Computed values

When a Ge atom (bonded to 3 Si at 2.41 to 2.53 Å and 1 Ge at 2.43 Å; 3.6 Å from the defect's centre; 6.5 Å into the Si0.75Ge0.25 from the other interface) at a Si vacancy (charge 0; 8.9 Å into the Si0.75Ge0.25 from the interface) in a stack of SiO2 on strained Si0.75Ge0.25(001) lattice-matched in plane to Si is calculated with r2SCAN ΔSCF on HSE06 geometries (remark: atoms' shifts narrowly missed their lab check; one small model of the interface; the alloy is an ordered stand-in), the Ge 2p binding energy shift referenced to the average in the interior of defect-free Si0.75Ge0.25 is 0.02 eV.
We ran PBEsol ΔSCF on HSE06 geometries on a Ge atom (bonded to 3 Si at 2.40 to 2.55 Å; 2.1 Å from the defect's centre; 7.7 Å into the Si0.5Ge0.5 from the other interface) at a Si vacancy (charge 0; 7.7 Å into the Si0.5Ge0.5 from the interface) in a stack of pseudomorphic Si0.5Ge0.5 on Si(001) (remark: atoms' shifts narrowly missed their lab check; one small model of the interface) and found that its Ge 2p binding energy shift referenced to the average in the interior of defect-free Si0.5Ge0.5 is -0.23 eV, its initial-state part of ΔE_B(Ge 2p) w.r.t. the mean E_B of interior sites in Si0.5Ge0.5 with the defect absent is -0.01 eV and its final-state shift ΔE_fin(Ge 2p) relative to the defect-free Si0.5Ge0.5 interior mean is -0.22 eV.
When an Ag substitutional in diamond-cubic germanium (Fd-3m) (at the measured lattice, charge +1, atom: Ge with 1 Ag at 2.43 Å and 3 Ge at 2.44 Å, 2.4 Å from the defect) is calculated with r2SCAN ΔSCF (remark: such values missed their lab check; the ground state's spin is unsure; one k-point can split like atoms by about 0.3 eV), the Ge 2p binding energy shift with respect to the pristine bulk is -0.61 eV, the initial-state component of the germanium 2p XPS chemical shift, referenced to the defect-free host is -0.56 eV and the screening contribution to the Ge 2p binding-energy shift with respect to the pristine crystal is -0.05 eV.
We ran HSE06 ΔSCF on r2SCAN geometries on a Ge atom occupying a Zr lattice site complexed with a La atom occupying a Zr lattice site in monoclinic zirconium(IV) oxide (P21/c) (charge -1, atom: Ge with 6 O at 1.83 to 2.04 Å, part of the defect) (remark: such values missed their lab check) and found that its Ge 2p core-level binding energy shift relative to substitutional Ge on the Zr site in charge state 0 is -0.25 eV.
We ran PBEsol ΔSCF on HSE06 geometries on a Ge atom (bonded to 2 O at 1.75 to 2.04 Å and 2 Ge at 2.43 to 2.45 Å; 2.5 Å from the defect's centre; 1.0 Å into the Ge from the interface) at interstitial H (charge +1; 0.1 Å into the amorphous GeO2 from the interface) in a stack of GeO2/Ge(001) interface (remark: atoms' shifts narrowly missed their lab check; one small model of the interface; a final state kept from drawing electrons into an empty level) and found that its Ge 2p XPS chemical shift from the mean binding energy inside the defect-free germanium is 1.33 eV, its initial-state contribution to the Ge 2p core-level shift relative to the mean line position inside the defect-free Ge is 0.86 eV and its screening contribution to the Ge 2p binding-energy shift with respect to the average inside the germanium without the defect is 0.47 eV.
When a Ge atom (bonded to 2 Si at 2.45 to 2.46 Å and 1 Ge at 2.53 Å; 0.0 Å from the defect's centre; 0.7 Å into the Si0.5Ge0.5 from the interface) at a Ge dangling bond (backed by two Si and one Ge) (charge -1; 0.7 Å into the Si0.5Ge0.5 from the interface) in a stack of SiO2 on relaxed Si0.5Ge0.5(001) is calculated with r2SCAN ΔSCF on HSE06 geometries (remark: atoms' shifts narrowly missed their lab check; one small model of the interface; the alloy is an ordered stand-in), the Ge 2p chemical shift relative to the same atom in the absence of the defect is -1.45 eV.
We ran HSE06 ΔSCF on r2SCAN geometries on Ge on Al's site next to Ge on Al's site in wurtzite AlN (P63mc) (charge 0, atom: Ge with 4 N at 1.81 to 1.89 Å, part of the defect) (remark: such values missed their lab check) and found that its Ge 2p core-level binding energy shift relative to substitutional Ge on the Al site in charge state +1 is -0.79 eV.
We ran HSE06 ΔSCF on r2SCAN geometries on a Ge atom occupying a Si lattice site complexed with a P atom occupying a Si lattice site in 4H-carborundum (P63mc) (4H polytype, charge +1, on the Si site with 4 C at 1.89 to 1.90 Å and the Si site with 4 C at 1.88 to 1.89 Å, atom: Ge with 4 C at 1.95 to 1.99 Å, part of the defect) (remark: such values missed their lab check) and found that its Ge 2p core-level binding energy shift relative to substitutional Ge on the Si site in charge state 0 is 0.47 eV.
We ran HSE06 ΔSCF on r2SCAN geometries on a vacancy of O next to interstitial H in rutile GeO2 (P42/mnm) (charge +1, atom: Ge with 5 O at 1.79 to 1.86 Å, 2.1 Å from the defect) (remark: such values missed their lab check; the H fills the vacancy) and found that its Ge 2p binding energy shift with respect to the pristine bulk is 0.56 eV.
We ran PBEsol ΔSCF on r2SCAN geometries on a Cu atom occupying a Si lattice site in zinc-blende SiGe (an ordered alloy, charge -1, atom: Ge with 1 Cu at 2.31 Å and 3 Si at 2.37 to 2.41 Å, 2.3 Å from the defect) (remark: such values missed their lab check; the ground state's spin is unsure; one k-point can split like atoms by about 0.3 eV; less sure, as charge may have moved towards the hole) and found that its Ge 2p binding energy shift with respect to the pristine bulk is -0.92 eV.
When Ge on Si's site next to Ti on Si's site in beta-Si3N4 (P63/m) (charge 0, atom: Ge with 4 N at 1.82 to 1.83 Å, part of the defect) is calculated with r2SCAN ΔSCF (remark: such values missed their lab check), the Ge 2p core-level binding energy shift relative to substitutional Ge on the Si site in charge state 0 is -0.06 eV, the initial-state component of the Ge 2p XPS chemical shift, referenced to germanium substituting for silicon in the 0 charge state is -0.02 eV and the final-state contribution to the Ge 2p core-level shift relative to Ge on the Si site in charge state 0 is -0.04 eV.
When a Ge atom occupying a La lattice site complexed with a Si atom occupying a La lattice site in A-type lanthanum sesquioxide (charge 0, atom: Ge with 3 O at 1.90 to 2.11 Å, part of the defect) is calculated with HSE06 ΔSCF on r2SCAN geometries (remark: such values missed their lab check), the Ge 2p core-level binding energy shift relative to substitutional Ge on the La site in charge state +1 is -1.30 eV.
When a Ge atom (bonded to 3 Si at 2.41 to 2.44 Å; 2.0 Å from the defect's centre; 7.5 Å into the Si0.75Ge0.25 from the Si0.75Ge0.25/SiO2 interface at the channel's lower face) at a Si vacancy (charge -2; 7.3 Å into the Si0.75Ge0.25 from the Si0.75Ge0.25/SiO2 interface at the channel's upper face) in a stack of Si0.75Ge0.25(001) channel strained to Si with HfO2/SiO2 as gate dielectric is calculated with HSE06 ΔSCF (remark: atoms' shifts narrowly missed their lab check; one small model of the interface; the alloy is an ordered stand-in; an unsure alignment; not converged with the cell's size), the Ge 2p binding energy shift referenced to the average in the interior of defect-free Si0.75Ge0.25 is -1.34 eV.